Simulation summary

## NiAuFe (space group I4mm, No. 107)
BLYP results
N(E) within ~0.2 eV of E_F: 1.152 states/eV per atom
⟨v_F⟩: 2.461 10⁵ m/s
spin polarization near the Fermi level: -74.53 %
maximum site-projected spin moment: 2.859 μ_B